MnCoNi6 (space group #12) / MACE-MPA-0 (machine-learned potential) / minimum optical phonon frequency ω_min at the Γ point (imaginary modes negative): 132.0 cm-1